According to r2SCAN meta-GGA, an O atom (neighbours Ga at 1.90 Å (which has 4 O), In at 2.13 Å (5 O), In at 2.29 Å (6 O); 2.23 Å from the defect) at an O vacancy (charge +1; the missing O was bonded to 2 In and 1 Ga; nearest metals In at 2.0 Å, Ga at 2.0 Å, In at 2.0 Å, In at 3.5 Å and In at 3.9 Å) in amorphous indium gallium oxide with an atomic In:Ga ratio of 2:1 (remark: not checked against measurements; a learned potential made the glass; the structure isn't a minimum in HSE06; it may ionize in a larger cell; this form is never the stable one in HSE06) has a ¹⁷O a_iso of -46.8 MHz, a ¹⁷O hyperfine coupling Axx (smallest-magnitude principal value) of -38.0 MHz, a principal ¹⁷O hyperfine coupling constant of intermediate magnitude of -38.1 MHz and a principal ¹⁷O hyperfine coupling constant of largest magnitude of -64.4 MHz.
At the LAK on r2SCAN geometries level, an O atom (neighbours Ga at 1.86 Å (which has 4 O), Zn at 2.01 Å (4 O), Zn at 2.06 Å (4 O), In at 2.43 Å (4 O); 5.17 Å from the defect) at an O vacancy holding one H (charge 0; as H on metal; the missing O was bonded to 2 In and 2 Zn; nearest metals Zn at 1.7 Å, Zn at 1.8 Å, Ga at 2.7 Å, In at 2.7 Å and Ga at 3.3 Å) in melt-quenched amorphous InGaZnO4 (quench rate 270 K/ps) (remark: not checked against measurements; a learned potential made the glass; it may ionize in a larger cell; this form is never the stable one in HSE06) shows a ¹⁷O a_iso of -97.0 MHz, a ¹⁷O hyperfine coupling Axx (smallest-magnitude principal value) of -86.0 MHz, a principal ¹⁷O hyperfine coupling constant of intermediate magnitude of -86.0 MHz and a principal ¹⁷O hyperfine coupling constant of largest magnitude of -118 MHz.